First-principles data

Task: estimate the transition-state theory on r2SCAN+rVV10 (no better than guessing on published processes) result for the initial uptake of (2,4-dimethylpentadienyl)(ethylcyclopentadienyl)ruthenium with no inhibitor on bare Ru(0001) versus methylated amorphous SiO2 (a model of SiOCH), with 2.8 Si-CH3 and 1.4 OH per nm² (precursor at 10 Pa) (remark: this method missed its lab check on sticking probabilities; first steps on ideal surfaces, not a film's selectivity; one patch of a glass that a learned potential made; the slab may have a lower form; this approach missed its lab check on selectivity; uptake on Ru(0001) may be too high; uptake on SiOCH may be too low).
Answer: orders of magnitude by which uptake on Ru(0001) is faster than on SiOCH at 250 °C 11.0 and orders of magnitude by which uptake on Ru(0001) is faster than on SiOCH at 350 °C 9.5